Simulation summary

PtZnCo7 (Imm2)
functional: r2SCAN
magnetic moment per atom: 1.4 Bohr magnetons per atom

Cu2MgZnP4O14 (C2)
functional: PBEsol
remark: doubtful: two programs disagree under PBEsol
magnetic moment per atom: 0.1 Bohr magnetons per atom

FeHgO (C2/m)
functional: MGGAC
magnetic moment per atom: 1.2 Bohr magnetons per atom

TaV3Te8 (R-3m), isolated sheet, number of layers: 2
functional: r2SCAN+D3(BJ)
magnetic moment per atom: 0.4 Bohr magnetons per atom

NpRh2Ge2 (I4/mmm)
functional: r2SCAN
magnetic moment per atom: 0.9 Bohr magnetons per atom

perovskite samarium scandate(1 0 0) slab, t_film = 5.7 Å
functional: HISS
magnetic moment per atom: 1.0 Bohr magnetons per atom

MnAu4Ag (P4/mmm), (101) surface, 12.5 Å film
functional: r2SCAN+rVV10
remark: not the ground state
magnetic moment per atom: 0.8 Bohr magnetons per atom

Sc2MnGe2 (P4/mbm)
functional: HSE06
remark: not the ground state
magnetic moment per atom: 0.8 Bohr magnetons per atom